crystal	space group	theory	result	lab value
ScAs₃S₆	R3̄, no. 148	r2SCAN+rVV10	crystallographic density D_x 3.15 g/cm³; energy above the lowest-energy combination of other phases 114 meV/atom; cohesive energy per atom 3.74 eV/atom	-
dysprosium(III) chloride	C2/m, no. 12	r2SCAN meta-GGA	crystallographic density D_x 3.49 g/cm³; energy above the lowest-energy combination of other phases -795 meV/atom	density 3.67 g/cm³ (273 K)
CuYSb₂	P4/nmm, no. 129	DFT (PBEsol)	crystallographic density D_x 7.51 g/cm³; energy above the lowest-energy combination of other phases -9 meV/atom; DOS at the Fermi level 0.27 per eV per atom	-
Pd₄Mn	Cmmm, no. 65	r2SCAN meta-GGA	crystallographic density D_x 10.74 g/cm³; energy above the lowest-energy combination of other phases -2 meV/atom; cohesive energy per atom 4.23 eV/atom; DOS at the Fermi level 0.76 per eV per atom	-